DFT results

compound, space group, case, theory, remark, result
GeSi3O8, P3221, Sb on Ge's site, r²SCAN with HSE06 band edges, -, unpaired electron number in the q = +1 state 0.00; unpaired electron number in the q = 0 state 1; unpaired electron number in the q = -1 state 0.00
2H-tungsten diselenide, -, interstitial chromium, r²SCAN+rVV10 with HSE06 band edges, further charges may be stable, unpaired electron number in the q = +2 state 4; unpaired electron number in the q = +1 state 5
AlN (aluminum nitride), -, palladium on the aluminum site, r²SCAN with HSE06 band edges, -, unpaired electron number in the q = +2 state 1; unpaired electron number in the q = +1 state 2; unpaired electron number in the q = 0 state 3; unpaired electron number in the q = -1 state 2; unpaired electron number in the q = -2 state 1; unpaired electron number in the q = -3 state 0.00
Ga7Se10, R32, "P on Se's site, site 18f at 0.03 0.47 0.39", r²SCAN+rVV10 with HSE06 band edges, -, unpaired electron number in the q = +1 state 0.00; unpaired electron number in the q = 0 state 1; unpaired electron number in the q = -1 state 0.00
As7 In8 P1, F-43m, interstitial arsenic, r²SCAN+rVV10 with HSE06 band edges, -, unpaired electron number in the q = +2 state 1; unpaired electron number in the q = +1 state 0.00; unpaired electron number in the q = 0 state 1
Cd2B2O5 (cadmium pyroborate), P-1, "beryllium on the boron site, site 2i at 0.32 0.87 0.18", r²SCAN with HSE06 band edges, -, unpaired electron number in the q = +1 state 0.00; unpaired electron number in the q = 0 state 1; unpaired electron number in the q = -1 state 0.00
O2 Sb2 Se3 Sr2, C2/m, fluorine on the oxygen site, r²SCAN with HSE06 band edges, "By its imaginary polar vibration the perfect crystal would distort at 0 K, and these numbers are for the undistorted form", unpaired electron number in the q = +1 state 0.00; unpaired electron number in the q = 0 state 1; unpaired electron number in the q = -1 state 0.00
Cd3 S2 Te1, Fdd2, "cobalt on the cadmium site, site 16b at 0.02 0.08 0.51", r²SCAN+rVV10 with HSE06 band edges, further charges may be stable, unpaired electron number in the q = 0 state 3
9R-barium metasilicate, -, "carbon on the oxygen site, site 9e at 0.5 0 0", r²SCAN with HSE06 band edges, further charges may be stable, unpaired electron number in the q = +4 state 0.00; unpaired electron number in the q = +2 state 0.00; unpaired electron number in the q = 0 state 2; unpaired electron number in the q = -1 state 1; unpaired electron number in the q = -2 state 0.00
CdTe (cadmium telluride), -, interstitial tellurium, r²SCAN+rVV10 with HSE06 band edges, -, unpaired electron number in the q = +1 state 1; unpaired electron number in the q = 0 state 0.00
β-calcium metasilicate, P-1, interstitial calcium, r²SCAN with HSE06 band edges, further charges may be stable, unpaired electron number in the q = +2 state 0.00; unpaired electron number in the q = +1 state 1; unpaired electron number in the q = 0 state 0.00
Ca1 O8 Te1 Zr2, Cmmm, "nitrogen on the oxygen site, site 4j at 0 0.28 0.5", r²SCAN with HSE06 band edges, -, unpaired electron number in the q = +1 state 2; unpaired electron number in the q = 0 state 1; unpaired electron number in the q = -1 state 0.00
CaSiN2, Pbca, "Al on Si's site, site 8c at 0.18 0.23 0.44", r²SCAN with HSE06 band edges, further charges may be stable, unpaired electron number in the q = 0 state 1; unpaired electron number in the q = -1 state 0.00
Ba7SrTi8O24, I4mm, "O vacancy, site 8d at 0.25 0 0.87", r²SCAN with HSE06 band edges, "further charges may be stable; By its imaginary polar vibration the perfect crystal would distort at 0 K, and these numbers are for the undistorted form", unpaired electron number in the q = +2 state 0.00; unpaired electron number in the q = +1 state 1
Ba1 O8 P2 Pd1, C2/m, chromium on the palladium site, r²SCAN with HSE06 band edges, further charges may be stable, unpaired electron number in the q = +1 state 1; unpaired electron number in the q = 0 state 2; unpaired electron number in the q = -1 state 3
Cd1 Mg1 Te2, Cm, "nitrogen on the tellurium site, site 2a at 0.81 0 0.93", r²SCAN+rVV10 with HSE06 band edges, further charges may be stable, unpaired electron number in the q = 0 state 1; unpaired electron number in the q = -1 state 0.00
Mg4ZnO5, C2/m, "Li on Mg's site, site 4i at 0.2 0 0.8", r²SCAN with HSE06 band edges, further charges may be stable, unpaired electron number in the q = 0 state 1; unpaired electron number in the q = -1 state 0.00
YNbO4 (yttrium niobate), C2/m, yttrium vacancy, r²SCAN with HSE06 band edges, "By its imaginary polar vibration the perfect crystal would distort at 0 K, and these numbers are for the undistorted form", unpaired electron number in the q = +3 state 0.00; unpaired electron number in the q = +2 state 1; unpaired electron number in the q = +1 state 2; unpaired electron number in the q = -3 state 0.00
Ag1 Ca1 La1 Te3, P21/m, "tellurium vacancy, site 2e at 0.75 0.25 1.0", r²SCAN+rVV10 with HSE06 band edges, further charges may be stable, unpaired electron number in the q = +2 state 0.00; unpaired electron number in the q = +1 state 1; unpaired electron number in the q = 0 state 0.00
In2 O7 Ti2, C2/m, indium vacancy, r²SCAN with HSE06 band edges, -, unpaired electron number in the q = -3 state 0.00
Ba4 In2 Se5 Te2, P4/mbm, indium vacancy, r²SCAN+rVV10 with HSE06 band edges, -, unpaired electron number in the q = +3 state 0.00; unpaired electron number in the q = +1 state 0.00; unpaired electron number in the q = -1 state 0.00; unpaired electron number in the q = -2 state 1; unpaired electron number in the q = -3 state 0.00
frankdicksonite (barium fluoride), -, chlorine on the fluorine site, r²SCAN with HSE06 band edges, further charges may be stable, unpaired electron number in the q = +3 state 1; unpaired electron number in the q = +2 state 0.00; unpaired electron number in the q = 0 state 0.00; unpaired electron number in the q = -1 state 1
Al2 Cu2 S3 Se1, C2, chromium on the copper site, r²SCAN with HSE06 band edges, -, unpaired electron number in the q = +1 state 4; unpaired electron number in the q = 0 state 5; unpaired electron number in the q = -1 state 4
dehydroxylated pyrophyllite (Al2Si4O11), -, "boron on the silicon site, site 2i at 0.23 0.51 0.7", r²SCAN+rVV10 with HSE06 band edges, further charges may be stable, unpaired electron number in the q = 0 state 1; unpaired electron number in the q = -1 state 0.00
tetragonal strontium stannate, I4/mcm, strontium antisite on the tin site, r²SCAN with HSE06 band edges, further charges may be stable, unpaired electron number in the q = 0 state 0.00; unpaired electron number in the q = -1 state 1; unpaired electron number in the q = -2 state 0.00
BS2 (boron disulfide), P21/c, "selenium on the sulfur site, site 4e at 0.39 0.74 0.78", r²SCAN+rVV10 with HSE06 band edges, -, unpaired electron number in the q = 0 state 0.00; unpaired electron number in the q = -1 state 1
Ba2InTaO6, Fm-3m, La on Ba's site, r²SCAN with HSE06 band edges, further charges may be stable, unpaired electron number in the q = +1 state 0.00; unpaired electron number in the q = 0 state 1
ZnSnP14, Pnma, "Ge on P's site, site 8d at 0.02 0.58 0.85", r²SCAN with HSE06 band edges, further charges may be stable, unpaired electron number in the q = 0 state 1; unpaired electron number in the q = -1 state 0.00
Al4 O15 Sr6 Y2, C2, "magnesium on the aluminum site, site 4c at 0.19 0.05 0.76", r²SCAN with HSE06 band edges, -, unpaired electron number in the q = +1 state 0.00; unpaired electron number in the q = 0 state 1; unpaired electron number in the q = -1 state 0.00
As1 Be2 P3 Si2, C2, niobium on the silicon site, r²SCAN with HSE06 band edges, -, unpaired electron number in the q = +1 state 0.00; unpaired electron number in the q = 0 state 1; unpaired electron number in the q = -1 state 2
RbOH·H2O, Cmc21, "nitrogen on the oxygen site, site 4a at 0 0.47 0.1", r²SCAN with HSE06 band edges, -, unpaired electron number in the q = +1 state 2; unpaired electron number in the q = 0 state 1; unpaired electron number in the q = -1 state 0.00
schafarzikite-type MgSb2O4, -, lithium on the magnesium site, r²SCAN with HSE06 band edges, further charges may be stable, unpaired electron number in the q = 0 state 1; unpaired electron number in the q = -1 state 0.00